* Mg3BiSb (space group P3m1, no. 156): derived from perturbation theory for the dielectric response (r2SCAN) largest principal refractive index 3.74, average Born effective charge of Sb -3.49 e
* Bi2TeS2 (space group R3m, no. 160): derived from perturbation theory for the dielectric response (r2SCAN) largest principal refractive index 4.16, average Born effective charge of Bi 4.88 e
* SrBi2Te4 (space group R-3m): derived from perturbation theory for the dielectric response (r2SCAN) largest principal refractive index 3.91, average Born effective charge of Bi 4.82 e
* ZnIn2Se4 (zinc indium selenide) (space group I-4, no. 82): derived from perturbation theory for the dielectric response (r2SCAN) largest principal refractive index 2.62, average Born effective charge of In 2.81 e